When Mn in an interstitial position in zinc blende GaAs (space group F-43m) (charge +2, 5 unpaired electrons) is calculated with r2SCAN + T-matrix (remark: not checked against measurements; the defect's scattering is probably a little low; a charged defect's resonance can depend on the cell's size; leaves out scattering by the defect's spin or reorientation), the lowest resonant phonon-scattering frequency (sharp or broad, from the scattering phase shifts) is 3.5 THz.

We ran r2SCAN + T-matrix on the carbon monovacancy (V_C) in 3C-SiC (space group F-43m) (charge +2) (remark: not checked against measurements; the defect's scattering is probably a little low; a charged defect's resonance can depend on the cell's size; a lower structure may have been missed; this charge state may not be the stable one) and found that its lowest resonant phonon-scattering frequency (sharp or broad, from the scattering phase shifts) is 5.9 THz.

When substitutional P on the O site in rutile SnO2 (charge +3, P relaxed off the site, like an interstitial beside a vacancy) is calculated with PBEsol (partly with r2SCAN force constants) + T-matrix (remark: not checked against measurements; the defect's scattering is probably a little low; a charged defect's resonance can depend on the cell's size), the lowest resonant phonon-scattering frequency (sharp or broad, from the scattering phase shifts) is 1.7 THz.